First-principles data

Formula; Space group; Case; Theory; Remark; Result
monoclinic PtSi4TiZr2; Pm; -1% biaxial strain in the (001) plane; DFT (r2SCAN); -; "density of states within about 0.2 eV of the Fermi energy 0.434 states/eV per atom; total energy per atom referenced to zero strain 2.196 meV per atom; direction-averaged in-plane stress σ_ip (positive for tension) -2.079 GPa"
HfWN2; P-6m2; -; DFT (PBE); -; "density of states within about 0.2 eV of the Fermi energy 0.177 states/eV per atom; Fermi velocity averaged over the Fermi surface 2.659 10⁵ m/s"
cubic BiCo2Ti; Fm-3m; on the lattice of TiCo2Sn; DFT (PBEsol); -; "density of states within about 0.2 eV of the Fermi energy 1.208 states/eV per atom; Fermi velocity averaged over the Fermi surface 1.693 10⁵ m/s; largest on-site spin moment 0.002 μB; spin polarization ratio near the Fermi energy -52.94 %"
trigonal SiSn3; P3m1; -; DFT (PBEsol); -; density of states within about 0.2 eV of the Fermi energy 0.099 states/eV per atom
HfSe8Sn2Zr; -; 2D sheet, -1.5% biaxial strain in its plane; LDA (VWN); doubtful; density of states within about 0.2 eV of the Fermi energy 0.196 states/eV per atom
W4MoN5; Cm; at 8 GPa; revPBE; -; density of states within about 0.2 eV of the Fermi energy 0.529 states/eV per atom
TiOF; R-3m; -0.5% biaxial strain in the (0001) plane; AM05; -; "density of states within about 0.2 eV of the Fermi energy 0.738 states/eV per atom; spin polarization ratio near the Fermi energy 92.93 %; largest on-site spin moment 0.915 μB"
monoclinic GaS2Se2V; P2/m; +3.6% shear strain between [010] and [100]; PBE+D3(BJ); -; "density of states within about 0.2 eV of the Fermi energy 0.516 states/eV per atom; spin polarization ratio near the Fermi energy 23.88 %; largest on-site spin moment 0.468 μB; total energy per atom referenced to zero strain 0.868 meV per atom; shearing stress (τ) 0.406 GPa"
L21 Co2FeIn; -; -; DFT (PBEsol); doubtful; "density of states within about 0.2 eV of the Fermi energy 0.341 states/eV per atom; spin polarization ratio near the Fermi energy 23.91 %"
orthorhombic InMn3SbTi3; Amm2; +2.4% biaxial strain in the (001) plane; DFT (r2SCAN); doubtful; "density of states within about 0.2 eV of the Fermi energy 0.677 states/eV per atom; spin polarization ratio near the Fermi energy -9.21 %; largest on-site spin moment 3.432 μB"
monoclinic GaInNSb; Cm; -; r²SCAN+rVV10; -; density of states within about 0.2 eV of the Fermi energy 0.222 states/eV per atom
cubic Co2Hf; Fd-3m; at 6 GPa; DFT-LDA; -; density of states within about 0.2 eV of the Fermi energy 1.216 states/eV per atom
trigonal MoReS3Se; P3m1; -; DFT-LDA; -; density of states within about 0.2 eV of the Fermi energy 0.383 states/eV per atom
cubic F6NbZr; Fm-3m; +3% biaxial strain in the (001) plane, other dimensions held; DFT (PBEsol); -; "density of states within about 0.2 eV of the Fermi energy 1.091 states/eV per atom; total energy per atom referenced to zero strain 23.94 meV per atom; direction-averaged in-plane stress σ_ip (positive for tension) 7.114 GPa"
tetragonal O5V2; I4/mmm; -; DFT (PBEsol); -; density of states within about 0.2 eV of the Fermi energy 0.319 states/eV per atom
rhombohedral CNa6Se; R-3m; -; AM05; -; density of states within about 0.2 eV of the Fermi energy 0.451 states/eV per atom